Simulation summary

VSi2 (vanadium disilicide) (space group P6222), vanadium interstitial, most stable open-site configuration found, dumbbells excluded by r2SCAN + dilute-defect thermodynamics (remark: not checked against measurements) => effective (Arrhenius) formation energy at 300 °C (stoichiometric crystal) 5.71 eV, effective (Arrhenius) formation energy at 300 °C (0.2 at.% excess Si) 7.79 eV, effective (Arrhenius) formation energy at 300 °C (0.2 at.% excess V) 4.32 eV
CaSi2 (space group R-3m), Ca on Si's site, site of multiplicity 6 and symmetry 3m, lowest such form found by RPBE + dilute-defect thermodynamics (remark: not checked against measurements) => effective (Arrhenius) formation energy at 300 °C (stoichiometric crystal) 3.69 eV, effective (Arrhenius) formation energy at 300 °C (0.2 at.% excess Ca) 1.25 eV, effective (Arrhenius) formation energy at 300 °C (0.2 at.% excess Si) 4.91 eV
HfSi (space group Pnma), Hf on Si's site paired with interstitial Si, lowest such form found by r2SCAN + dilute-defect thermodynamics (remark: not checked against measurements) => effective (Arrhenius) formation energy at 300 °C (stoichiometric crystal) 8.04 eV, effective (Arrhenius) formation energy at 300 °C (0.2 at.% excess Hf) 5.78 eV, effective (Arrhenius) formation energy at 300 °C (0.2 at.% excess Si) 9.76 eV
Al4Ca (space group I4/mmm), Al vacancy, site of multiplicity 4 and symmetry 4mm by PBEsol + dilute-defect thermodynamics (remark: the same calculation in r2SCAN missed its lab check on diffusion in compounds) => effective (Arrhenius) formation energy at 300 °C (stoichiometric crystal) 0.58 eV, effective (Arrhenius) formation energy at 300 °C (0.2 at.% excess Al) 0.68 eV, effective (Arrhenius) formation energy at 300 °C (0.2 at.% excess Ca) 0.07 eV